amorphous InGaZnO4 with 6.9 OH per nm², surface Ga atom (bonded to 3 O, and to O of the adsorbate; 1.1 Å below the adsorbate-free surface's top heavy atom) beside the adsorbed product of the step O-AlMe(OiPr)* + H2O → O-Al(OH)(OiPr)* + CH4 (earlier: AlMe2(OiPr) monomer binds at O-H and loses Me as CH4), coverage 0.86 per nm² by PBEsol ΔSCF on r2SCAN+rVV10 geometries (remark: its lab check passed, but had no case like this; one small patch, and a learned potential made the glass; the surface is metastable, as it has a lower form; its calibration, in a metal, may not carry over; the product may have lower forms) -> Ga 2p3/2 XPS peak position on a binding-energy scale zeroed at the adsorbate-free surface's vacuum level and calibrated with one measured line 1122.29 eV